Simulation summary

crystal & space group & case & method & remark & result & experiment \\
\hline
cubic Nb$_{6}$BiSb & Pm-3 & - & PET-OMat-S (machine-learned potential) & - & bulk modulus 151 GPa & - \\
baddeleyite (zirconium dioxide) & - & (001) facet, 10.6 Å thick film & PBEsol & doubtful: it includes the strain energy of another functional's geometry & surface energy 1.5 J/m2 & ZrO2 (monoclinic, P21/c): mean surface energy 2.9 J/m² (surface enthalpy, hydrated surface, averaged over facets, calorimetry on nanoparticles) \\
AlN (aluminum nitride) & - & Sn replacing Al, on 1 of 18 sublattice sites & PBE & - & net spin moment of the cell 0.926 μB; largest spin moment on one atom 0.458 μB & - \\
NbSe$_{2}$ (niobium diselenide) & - & atomically thin sheet, +2.4% in-plane biaxial strain & PBEsol & - & lattice constant a 3.503 Å; height between the outermost atoms 3.289 Å & - \\